Calculated properties

With binary-encounter-Bethe (BEB) theory on G0W0 levels//ωB97X-D3(BJ), we obtain for gaseous PbF4 (name: lead tetrafluoride) (remark: not checked against measurements; too low, as an outer core shell is left out) an electron-impact TICS at 500 eV of 4.65 Å² and an electron-impact TICS at 1000 eV of 2.95 Å².